{"compound": "polar orthorhombic hafnium dioxide", "space_group": "Pca21", "system": "Ta_Hf, net spin 0 μB at charge -3 and 1 μB at charge -4", "method": "DD-r²SCAN", "mass-weighted displacement ΔQ between charge states -3 and -4 [amu^½ Å]": 7.93, "max. atomic displacement, -3/-4 [Å]": 0.44}
{"compound": "wurtzite gallium(III) nitride", "space_group": "P63mc", "system": "Os_Ga, net spin 2 μB at charge +3 and 1 μB at charge +2", "method": "r2SCAN meta-GGA", "mass-weighted displacement ΔQ between charge states +3 and +2 [amu^½ Å]": 1.65, "max. atomic displacement, +3/+2 [Å]": 0.08}
{"compound": "diamond cubic silicon", "system": "Mg_i, net spin 0 μB at charge +2 and 1 μB at charge +1", "method": "DD-r²SCAN", "remark": "depends on the cell's size", "mass-weighted displacement ΔQ between charge states +2 and +1 [amu^½ Å]": 0.22, "max. atomic displacement, +2/+1 [Å]": 0.01}
{"compound": "β-Si3N4", "space_group": "P63/m", "system": "P on N's site, on the N site with 3 Si neighbours at a mean 1.73 Å, net spin 1 μB at charge +1 and 0 μB at charge 0, in a metastable form at charge 0", "method": "r2SCAN meta-GGA", "remark": "one charge is never the lowest (negative U)", "mass-weighted displacement ΔQ between charge states +1 and 0 [amu^½ Å]": 1.04, "max. atomic displacement, +1/0 [Å]": 0.14}